Computed values

Formula  Method  d(N–O) at the transition state for the bond being cleaved [Å]  Modulus of the imaginary harmonic frequency of the transition structure on a rigid slab [1/cm]  Transition-state net Bader charge of the adsorbate [e]  ZPVE correction to the forward barrier height [eV]
the reaction NO* → N* + O* on Si-terminated Mo5Si3(110)  rev-vdW-DF2  1.88  384  -1.93  -0.05
NO* → N* + O* on Ni/Si-terminated NiSi(111)  rev-vdW-DF2  1.80  468  -2.52  -0.04
NO* dissociation into N* + O* over Si-terminated PtSi(011) (axis order b < a < c)  rev-vdW-DF2  1.96  419  -2.05  -0.03